## gas-phase reaction SiCl(NH2)3 → SiCl(NH2)2 + NH2
ωB97M-V//PBE0-D3(BJ) results
remark: not checked against measurements
bond dissociation enthalpy at 298 K: 474.7 kJ mol⁻¹
ΔrG (298 K, 1 bar): 423 kJ mol⁻¹
ΔrG (500 K, 1 bar): 387 kJ mol⁻¹
ΔrG (700 K, 1 bar): 353 kJ mol⁻¹

## gas-phase reaction Sc(tBu)Cl2 → ScCl2 + tBu
ωB97M-V//PBE0-D3(BJ) results
remark: not checked against measurements
bond dissociation enthalpy at 298 K: 245.5 kJ mol⁻¹
ΔrG (298 K, 1 bar): 193 kJ mol⁻¹
ΔrG (500 K, 1 bar): 155 kJ mol⁻¹
ΔrG (700 K, 1 bar): 118 kJ mol⁻¹

## gas-phase reaction PH2Et → PH2 + Et
ωB97M-V//PBE0-D3(BJ) results
bond dissociation enthalpy at 298 K: 295.2 kJ mol⁻¹
ΔrG (298 K, 1 bar): 242 kJ mol⁻¹
ΔrG (500 K, 1 bar): 205 kJ mol⁻¹
ΔrG (700 K, 1 bar): 169 kJ mol⁻¹

## gas-phase reaction AlH3(NMe3) → AlH2(NMe3) + H
r2SCAN-D4//PBE0-D3(BJ) results
remark: not checked against measurements
bond dissociation enthalpy at 298 K: 352.9 kJ mol⁻¹

## the gas-phase reaction Ni(acnac)2 → Ni(acnac) + acnac, acnac: 4-methylamino-3-penten-2-onato
ωB97M(2)//PBE0-D3(BJ) results
remark: not checked against measurements; a ground state's spin is unsure
bond dissociation enthalpy at 298 K: 332.3 kJ mol⁻¹

## the gas-phase reaction TaF3(OH)2 → TaF2(OH)2 + F
CCSD(T)//PBE0-D3(BJ) results
bond dissociation enthalpy at 298 K: 592.3 kJ mol⁻¹

## gas-phase reaction Pt(EtCp)Me3 → PtMe3 + EtCp
r2SCAN-D4//PBE0-D3(BJ) results
remark: not checked against measurements
bond dissociation enthalpy at 298 K: 277.3 kJ mol⁻¹

## gas-phase reaction Hf(NMe2)3(NC4H8) → Hf(NMe2)3 + NC4H8, NC4H8: pyrrolidino
r2SCAN-D4//PBE0-D3(BJ) results
remark: not checked against measurements
bond dissociation enthalpy at 298 K: 356.3 kJ mol⁻¹

## gas-phase reaction TaMe → Ta + Me
CCSD(T)//PBE0-D3(BJ) results
remark: spin-orbit coupling is treated only roughly
bond dissociation enthalpy at 298 K: 206.1 kJ mol⁻¹

## gas-phase reaction RhI3 → RhI2 + I
CCSD(T)//PBE0-D3(BJ) results
remark: not checked against measurements; a ground state's spin is unsure; a large T1 diagnostic; the program warned about an electronic state
bond dissociation enthalpy at 298 K: 196.1 kJ mol⁻¹

## the gas-phase reaction SiEt(NMe2)3 → Si(NMe2)3 + Et
ωB97M(2)//PBE0-D3(BJ) results
bond dissociation enthalpy at 298 K: 375.3 kJ mol⁻¹

## the gas-phase reaction Cu(EtCp) → Cu + EtCp
PBE0-D3(BJ) results
remark: not checked against measurements
bond dissociation enthalpy at 298 K: 197.0 kJ mol⁻¹
molar reaction entropy Δ_rS_m at 298 K and 1 bar: 130 J/(mol K)

## gas-phase reaction Ir(Me-amd)(CO)2 → Ir(Me-amd)(CO) + CO, Me-amd: N,N'-dimethylacetamidinato
r2SCAN-D4//PBE0-D3(BJ) results
remark: not checked against measurements
bond dissociation enthalpy at 298 K: 302.2 kJ mol⁻¹

## gas-phase reaction BMe2(SiMe3) → BMe2 + SiMe3
CCSD(T)//PBE0-D3(BJ) results
remark: not checked against measurements
bond dissociation enthalpy at 298 K: 353.9 kJ mol⁻¹

## gas-phase reaction RuCp2 → RuCp + Cp
ωB97M(2)//PBE0-D3(BJ) results
remark: not checked against measurements; far from the other functionals
bond dissociation enthalpy at 298 K: 631.3 kJ mol⁻¹

## the gas-phase reaction MoF4Cl → MoF3Cl + F
ωB97M(2)//PBE0-D3(BJ) results
bond dissociation enthalpy at 298 K: 382.7 kJ mol⁻¹

## gas-phase reaction ReF6 → ReF5 + F
PBE0-D3(BJ) results
remark: spin-orbit coupling is treated only roughly
bond dissociation enthalpy at 298 K: 375.4 kJ mol⁻¹
molar reaction entropy Δ_rS_m at 298 K and 1 bar: 150 J/(mol K)

## gas-phase reaction WF4(OH)2 → WF3(OH)2 + F
ωB97M-V//PBE0-D3(BJ) results
bond dissociation enthalpy at 298 K: 442.4 kJ mol⁻¹
ΔrG (298 K, 1 bar): 401 kJ mol⁻¹
ΔrG (500 K, 1 bar): 374 kJ mol⁻¹
ΔrG (700 K, 1 bar): 346 kJ mol⁻¹

## gas-phase reaction Mg(allyl)2 → Mg(allyl) + allyl
ωB97M(2)//PBE0-D3(BJ) results
remark: not checked against measurements
bond dissociation enthalpy at 298 K: 210.1 kJ mol⁻¹

## gas-phase reaction ZnHCl → ZnH + Cl
ωB97M-V//PBE0-D3(BJ) results
bond dissociation enthalpy at 298 K: 456.2 kJ mol⁻¹
ΔrG (298 K, 1 bar): 419 kJ mol⁻¹
ΔrG (500 K, 1 bar): 394 kJ mol⁻¹
ΔrG (700 K, 1 bar): 368 kJ mol⁻¹

## the gas-phase reaction SnCl2(CO) → SnCl2 + CO
ωB97M-V//PBE0-D3(BJ) results
remark: not checked against measurements; a ligand is only loosely held
bond dissociation enthalpy at 298 K: 15.8 kJ mol⁻¹
ΔrG (298 K, 1 bar): -19 kJ mol⁻¹
ΔrG (500 K, 1 bar): -45 kJ mol⁻¹
ΔrG (700 K, 1 bar): -71 kJ mol⁻¹

## gas-phase reaction InCl2(dmp) → InCl2 + dmp, dmp: 3-dimethylaminopropyl
r2SCAN-D4//PBE0-D3(BJ) results
remark: not checked against measurements
bond dissociation enthalpy at 298 K: 316.1 kJ mol⁻¹

## the gas-phase reaction W(OH)5 → W(OH)4 + OH
CCSD(T)//PBE0-D3(BJ) results
remark: not checked against measurements
bond dissociation enthalpy at 298 K: 395.3 kJ mol⁻¹

## gas-phase reaction Ti(NH2)(OMe)3 → Ti(OMe)3 + NH2
r2SCAN-D4//PBE0-D3(BJ) results
remark: not checked against measurements
bond dissociation enthalpy at 298 K: 343.1 kJ mol⁻¹